Calculated properties

Task: estimate the DFT-r2SCAN result for PdPt2NiSi4 (Pm).
Answer: smallest first-neighbour distance of platinum 2.404 Å and maximum first-shell Pt–neighbour separation r_max 2.925 Å

Q: What does DFT-PBEsol give for CoPtSi2 (Pm)?
A: The smallest first-neighbour distance of platinum is 2.391 Å and the maximum first-shell Pt–neighbour separation r_max is 2.944 Å.

Q: What does DFT-PBE give for Pt3NiGeSi3 (Pm)?
A: The smallest first-neighbour distance of platinum is 2.362 Å and the maximum first-shell Pt–neighbour separation r_max is 2.994 Å.

Task: estimate the DFT-PBE result for Pt3NiSi4 (Pm).
Answer: smallest first-neighbour distance of platinum 2.363 Å and maximum first-shell Pt–neighbour separation r_max 2.931 Å